{"formula": "cubic yttrium oxide", "sg": "Ia-3", "case": "substitutional Sb on the Y site (Sb_Y), charge -3, spin 1/2, on the Y site with 6 O at a mean 2.28 Å, about C2 symmetry, nucleus: Y with 6 O at 2.15 to 2.36 Å, 3.67 Å from the atom with the most spin, mean of 2 alike", "xc": "HSE06", "remark": "this charge is never the stable one; the isotropic part lacks core polarization", "smallest-magnitude principal value of the ⁸⁹Y hyperfine tensor [MHz]": -1.96, "⁸⁹Y HFC principal value (middle in magnitude) [MHz]": -1.98, "⁸⁹Y hyperfine A-tensor eigenvalue of largest magnitude [MHz]": -4.45}